Computed values

Crystal, Symmetry, Case, Method, Remark, Result
ordered SrTe0.75S0.25, Pm-3m, "+2% [001] uniaxial strain, lateral dimensions fixed", PBEsol, -, mean NN distance 3.241 angstrom; shortest Te–X distance (X in the first shell) 3.241 angstrom; longest Te–X distance (X = first-shell neighbor) 3.305 angstrom
Cs2Ba2AsSb, P4mm, -, PBEsol, doubtful, mean NN distance 3.408 angstrom; a 5.725 angstrom
Mn3Cu, Pmmn, constrained to the Ni3Cu lattice, PBEsol, doubtful, mean NN distance 2.439 angstrom; mean distance d_avg of the 12 nearest atoms from the Mn site 2.466 angstrom
zinc blende Si0.5Ge0.5, F-43m, "+2% [001] uniaxial strain, lateral dimensions fixed", HSE06, -, mean NN distance 2.418 angstrom; shortest Ge–X distance (X in the first shell) 2.418 angstrom; longest Ge–X distance (X = first-shell neighbor) 2.418 angstrom
Sn3P4, P-43m, constrained to the Ge3P4 lattice, r2SCAN, -, mean NN distance 2.459 angstrom; mean distance d_avg of the 4 nearest atoms from the Sn site 2.459 angstrom
HfZrSiO6, P3m1, constrained to the HfZrTiO6 lattice, r2SCAN, -, mean NN distance 2.015 angstrom; mean distance d_avg of the 8 nearest atoms from the Si site 2.031 angstrom
Fe5GaCd2, P4/mmm, constrained to the Fe5GaAl2 lattice, PBEsol, -, mean NN distance 2.396 angstrom; mean distance d_avg of the 8 nearest atoms from the Cd site 2.475 angstrom
CdPb2Sn3Te5Se, Cm, on the lattice of MgPb2Sn3Te5Se, r2SCAN, -, mean NN distance 3.008 angstrom; mean distance d_avg of the 6 nearest atoms from the Cd site 3.090 angstrom
Be4MgTe5, I-4m2, constrained to the Be4CdTe5 lattice, r2SCAN, -, mean NN distance 2.505 angstrom; mean distance d_avg of the 4 nearest atoms from the Mg site 2.753 angstrom
Fe5CoNi6, Immm, constrained to the Fe5CoPt6 lattice, r2SCAN, -, mean NN distance 2.641 angstrom; mean distance d_avg of the 12 nearest atoms from the Ni site 2.696 angstrom
Sc5Bi4Te, I4/mmm, constrained to the Sc5Bi4Se lattice, r2SCAN, -, mean NN distance 2.945 angstrom; mean distance d_avg of the 6 nearest atoms from the Te site 2.956 angstrom
Cd2SnGeS6, R3, on the lattice of Zn2SnGeS6, r2SCAN+D3(BJ), -, mean NN distance 2.415 angstrom; mean distance d_avg of the 3 nearest atoms from the Cd site 2.513 angstrom